Simulation summary

We ran r2SCAN ΔSCF on r2SCAN+rVV10 geometries on a Mo atom (bonded to 6 F) of intact adsorbed MoF6 on F-terminated m-HfO2(-111) (18.3 F nm⁻²) (adsorbate coverage of 0.76 per nm²) (remark: not checked against measurements; the surface is metastable, as it has a lower form; a bond of the surface opens; less sure for a transition metal in a compound) and found that its initial-state part of the Mo 3d5/2 shift (relative to Mo bonded to 6 F in gaseous MoF6) is 1.12 eV.